First-principles data

- Rh2MgSi(110) (Fm-3m), d_slab = 6.3 Å: HSE theoretical band gap 0.00 eV
- NiYF5 (C2/c): GGA-PBEsol (remark: not the ground state) theoretical band gap 1.07 eV
- La2AsSb (P63/mmc), (11-20) surface, 11.0 Å film: HISS (remark: doubtful: the gap is so narrow that the bands may be crossed or inverted) theoretical band gap 0.12 eV
- TiBi2 (Fddd): HSE theoretical band gap 0.00 eV
- SrAgBi (F-43m), (110) surface, 7.5 Å film: HISS+SOC theoretical band gap 0.77 eV
- Al4PtGe (P4/mmm): MS1 theoretical band gap 0.00 eV
- InAl4P5 (I-4), (100) surface, 17.5 Å film: HSE theoretical band gap 1.37 eV
- Sn3Au3Sr(010) (Pmmn), d_slab = 11.2 Å: r²SCAN theoretical band gap 0.00 eV